Task: estimate the r2SCAN+rVV10//rev-vdW-DF2 result for atomic Ir adsorbed on Ir(111) precovered with 5.8 N per nm² (1.03 nm² cell) (remark: the same calculation in rev-vdW-DF2 missed its lab check on clean surfaces).
Answer: E_f vs. bulk Ir 2.05 eV and ΔΔE_ads vs. clean surface (positive = weaker binding) 0.11 eV

Task: estimate the optB88-vdW//rev-vdW-DF2 result for phosphorus adatom on the aluminum-terminated Ni2Al3(10-11) surface (remark: the same calculation in rev-vdW-DF2 missed its lab check).
Answer: ΔEf [PH3(g)/H2(g) reference] -2.07 eV

Q: What does HSE06 give for a Ge vacancy near the SiO2 interface with fully relaxed (001)-oriented Si0.25Ge0.75 (d = 2.1 Å into Si0.25Ge0.75, interface 2, 2 Ge + 2 Si neighbours bonded to the site, EF at VBM of Si0.25Ge0.75, Ge reference) (remark: one site in one model; the carrier is trapped on other atoms nearby; not converged with the cell's size; not checked against measurements)?
A: The formation energy (q = -1) is 2.92 eV and the formation energy (q = -2) is 3.46 eV.

Task: estimate the HSE06 result for interstitial O near the interface of HfO2/SiO2 on Si(001) (2.7 Å into the amorphous SiO2 from interface 2, the first interface of SiO2 with HfO2, bonded to 2 Si at charge -1, bonded to 2 Si at charge -2, Fermi level at the VBM of Si, against O2 molecules) (remark: one site in one model; its rebonding leaves an atom further out short of a bond; not converged with the cell's size; not checked against measurements).
Answer: formation energy (q = -1) -2.73 eV and formation energy (q = -2) -1.85 eV

Q: What does r2SCAN+rVV10//rev-vdW-DF2 give for CH3C(O)CC(CH3)O adsorbed on (110)-oriented, Al/Rh-terminated RhAl after prior adsorption of 5.9 O atoms per nm² (slab cell with a surface area of 1.01 nm²) (remark: the same calculation in rev-vdW-DF2 missed its lab check on clean surfaces; the surface itself rearranges)?
A: The formation energy relative to CH4(g), H2O(g) and H2(g) is 4.97 eV and the ΔΔE_ads vs. clean surface (positive = weaker binding) is 0.05 eV.

Q: What does rev-vdW-DF2 give for H atom adsorbed on Rh(211) at a H precoverage of 11.2 nm⁻² (slab cell with a surface area of 1.78 nm²) (remark: this method missed its lab check on clean surfaces)?
A: The E_form (ref. H2(g)) is -0.44 eV.

Q: What does optB88-vdW//rev-vdW-DF2 give for SiH2CH3 adsorbed on Si-terminated tetragonal MoSi2(112) precovered with 4.0 N(CH3)2 per nm² (slab cell with a surface area of 1.24 nm²) (remark: the same calculation in rev-vdW-DF2 missed its lab check on clean surfaces)?
A: The formation energy relative to CH4(g), SiH4(g) and H2(g) is -0.13 eV and the ΔΔE_ads vs. clean surface (positive = weaker binding) is 0.53 eV.

Task: estimate the HSE06 (relaxed in HSE06) result for O-site F in amorphous In-Zn mixed oxide ([In]:[Zn] = 1:3) (mean over sites, Fermi level at the conduction band minimum, against ½F2 and ½O2) (remark: a learned potential made the glass; not checked against measurements; some sites trap no further electrons).
Answer: defect formation energy, q = +1 -1.19 eV